DFT results

1. enargite-type copper selenophosphate, biaxially strained by -1% in the (100) plane: PET-OMAD-S (machine-learned potential) strain energy 1.551 meV/atom, mean in-plane stress σ∥ (positive = tensile) -1.236 GPa
2. trigonal ordered Ge0.25Si0.75O2 (space group No. 143), uniaxial [0001] strain of -1.6%: rigid-ion Morse (force field) strain energy 2.576 meV/atom, uniaxial stress σ (positive in tension) -2.917 GPa
3. monoclinic Sc2GeSiO7 (space group No. 8), biaxially strained by +0.8% in the (010) plane: rigid-ion Morse (force field) strain energy 1.028 meV/atom, mean in-plane stress σ∥ (positive = tensile) 1.704 GPa
4. trigonal ordered W0.5Mo0.5Al5 (space group No. 149), uniaxial [1-100] strain of +0.5%: PET-MAD-S 1.6 (machine-learned potential) strain energy 0.214 meV/atom, uniaxial stress σ (positive in tension) 0.931 GPa
5. hcp copper, +2.4% biaxial (11-20) strain at constant perpendicular cell length: GGA-PBE (remark: doubtful) strain energy 12.26 meV/atom
6. orthorhombic In3GaN3As (space group No. 38), sheared by +4.5% between the [001] and [100] axes: TPSS strain energy 5.602 meV/atom, shear stress τ 2.271 GPa
7. rhombohedral potassium niobate (space group No. 160), uniaxial [11-20] strain of -1%: CHGNet 0.3.0 (machine-learned potential) strain energy 0.470 meV/atom, uniaxial stress σ (positive in tension) -1.050 GPa
8. monoclinic lithium tellurite (space group No. 9), biaxially strained by +1% in the (100) plane: PET-OMat-S (machine-learned potential) strain energy 0.587 meV/atom, mean in-plane stress σ∥ (positive = tensile) 0.757 GPa
9. WZ indium phosphide, sheared by +4.5% between the [11-20] and [1-100] axes: Vashishta (force field) strain energy 4.912 meV/atom, shear stress τ 1.291 GPa
10. orthorhombic ordered W0.5Mo0.5N (space group No. 44), uniaxial [010] strain of -1%: MACE-MPA-0 (machine-learned potential) strain energy 2.650 meV/atom, uniaxial stress σ (positive in tension) -8.590 GPa
11. stishovite (silica), ε = +2.4% along [110], all other strain components zero: GGA-PBE strain energy 7.094 meV/atom, uniaxial stress σ (positive in tension) 11.91 GPa
12. inverse perovskite Ca3PbO, uniaxial [110] strain of +1%: AM05 strain energy 0.777 meV/atom, uniaxial stress σ (positive in tension) 1.112 GPa
13. trigonal CdZn5S6 (space group No. 156), biaxially strained by +2% in the (0001) plane: Stillinger-Weber (force field) strain energy 6.667 meV/atom, mean in-plane stress σ∥ (positive = tensile) 2.705 GPa
14. trigonal BeZn3S4 (space group No. 156), biaxially strained by -2% in the (11-20) plane: PET-OMat-S (machine-learned potential) strain energy 6.899 meV/atom, mean in-plane stress σ∥ (positive = tensile) -2.912 GPa
15. MnZn5O6 (space group P3m1), +1.5% uniaxial strain along [11-20]: rigid-ion Morse (force field) strain energy 0.764 meV/atom, uniaxial stress σ (positive in tension) 1.341 GPa
16. orthorhombic PbSnTe2 (space group No. 51), biaxially strained by -0.5% in the (001) plane: GGA-PBEsol strain energy 0.311 meV/atom, mean in-plane stress σ∥ (positive = tensile) -0.299 GPa